We ran HSE06 on r2SCAN geometries on O_i at the core of the undissociated screw dislocation in Si (space group Fd$\bar{3}$m, no. 227) (Burgers vector 1/2⟨110⟩, line along ⟨110⟩, core structure: glide set, reconstructed with a double period, one defect per 15.4 Å of line) (remark: the same calculation in r2SCAN missed its lab check; the clean core has a lower form, which was corrected for) and found that its defect–dislocation binding energy at E$_{F}$ = E$_{V}$ + 0.22 eV, positive for attraction is 1.35 eV and its defect–dislocation binding energy at E$_{F}$ = E$_{V}$ + 0.95 eV, positive for attraction is 1.35 eV.